Calculated properties

formula & symmetry & method & magnetic moment [μB/atom] \\
\hline
hexagonal Ir$_{3}$Co & No. 187 & DFT-r2SCAN & 0.00 \\
monoclinic MnGe$_{2}$ & No. 12 & DFT-r2SCAN & 0.00 \\
monoclinic CuRbICl$_{6}$ & No. 5 & r2SCAN+rVV10 & 0.00 \\
monoclinic Np$_{2}$ScK$_{3}$Te$_{6}$ & No. 12 & r2SCAN+rVV10 & 0.00 \\
CsAgCo2Cl8 & P1 & r2SCAN+U+rVV10 & 0.00 \\
monoclinic NpCe$_{2}$La$_{3}$N$_{6}$ & No. 12 & DFT-r2SCAN & 0.00 \\
rhombohedral Co$_{8}$ZrY$_{3}$ & No. 160 & DFT-r2SCAN & 0.62 \\
tetragonal Cu$_{2}$Ba$_{3}$O$_{4}$F$_{2}$ & No. 139 & DFT-r2SCAN & 0.00 \\
orthorhombic Au$_{2}$Y$_{7}$Se$_{2}$ & No. 44 & DFT-r2SCAN & 0.25 \\
orthorhombic Co$_{6}$Hf$_{5}$Sc & No. 71 & DFT-r2SCAN & 0.42 \\
rhombohedral Cr$_{3}$W$_{2}$Si & No. 166 & DFT-r2SCAN & 0.02 \\
orthorhombic Ga$_{4}$Co$_{3}$Zr$_{2}$ & No. 69 & DFT-r2SCAN & 0.00 \\